Simulation summary

compound & symmetry & case & method & remark & result \\
\hline
indium triphosphide (InP3) & R-3m & cell and coordinates from the r²SCAN meta-GGA & r²SCAN + Boltzmann transport with a constant relaxation time & this method missed its lab check on Hall coefficients for a constant mean free path; the mean Hall coefficient's sign depends on the scattering that is assumed & ordinary weak-field Hall coefficient at 295 K (negative if electron-like) (field along a) -72.0 ×10⁻¹⁰ m³/C; ordinary weak-field Hall coefficient at 295 K (negative if electron-like) (field along c) -65.7 ×10⁻¹⁰ m³/C; ordinary weak-field Hall coefficient at 295 K (negative if electron-like) (averaged over directions) -69.9 ×10⁻¹⁰ m³/C \\
pair of neutral Cl and Ag atoms in vacuum & - & unrestricted formalism, lowest electronic state obtained & scalar-relativistic r²SCAN & - & expectation value of S² (2 Å apart) 0.00 \\
gaseous AsCl2⁻ & - & singlet, anion of: arsenic dichloride & ωB97X-D3(BJ) & a ground state's spin is unsure & Hirshfeld charge on the As atom -0.32 e; Hirshfeld charge on each Cl atom -0.34 e \\
5-layer stack of InSe in AbbA CaaC AbbA CaaC AbbA stacking & - & stacking sequence read from the bottom up, capital letters denote anions & optB86b-vdW & not checked against measurements & spacing between the facing atomic planes of layers 1 and 2 (from the bottom) 3.011 Å; spacing between the facing atomic planes of layers 2 and 3 (from the bottom) 3.008 Å; spacing between the facing atomic planes of layers 3 and 4 (from the bottom) 3.008 Å; spacing between the facing atomic planes of layers 4 and 5 (from the bottom) 3.011 Å \\